DFT results

With HSE06, we obtain for the (20-1) Cu2Al2TeS3 surface (space group C2, monoclinic) (top layer Cu, then S, from the bulk band edges) an ionization potential of 5.95 eV.
Calculations on the (100) YbAu surface (space group Pnma, orthorhombic) (top layer Au, then Yb) with r2SCAN yield an outer atoms move out from slab middle (Au) of -0.19 Å.
With r2SCAN, we obtain for the (013) La5N4F surface (space group Immm, orthorhombic) (top layer half a plane of La, then F and, on the other side, top layer half a plane of La, then N, La and N) a mean surface energy of 0.99 J/m² and a mean tensile surface stress averaged over directions of 0.1 N/m.
With r2SCAN, we obtain for the (011) surface of Fe3Ni2 (space group Immm) (ending in Ni over Fe) an outer atoms move out from slab middle (Ni) of -0.10 Å.
With HSE06, we obtain for the (10-11) Ba3FeN3 surface (space group P63/m, hexagonal) (top layer Ba, then Ba and N, from the bulk band edges) an electron affinity of 1.59 eV.
Calculations on a small electron polaron in barium yttrium tantalate (space group Fm-3m, cubic) with r2SCAN (remark: The perfect crystal gains by a distortion that a defect or a carrier set off in another calculation, so it is probably unstable at 0 K, and these numbers are for the undistorted form; no self-trapped carrier was found) yield a trapping energy of 0.00 eV.
With r2SCAN+rVV10 with HSE06 band edges, we obtain for interstitial Sb in Ba4TiSb4 (space group P42/nmc) (remark: further charges may be stable) a transition level above valence band (+3/+2) of 0.06 eV, a transition level below conduction band (+3/+2) of 1.02 eV, a transition level above valence band (+2/+1) of 0.08 eV, a transition level below conduction band (+2/+1) of 1.01 eV, a transition level above valence band (+1/0) of 0.54 eV and a transition level below conduction band (+1/0) of 0.55 eV.
Calculations on the (111) Heusler Cu2MnIn surface (top layer half a plane of Mn, then Cu) with r2SCAN yield a tensile surface stress averaged over directions of 0.2 N/m.